With RPBE, we obtain for a Ba6SnO2(001) slab (C2/m, #12) an adsorption energy of N by RPBE of -0.29 eV.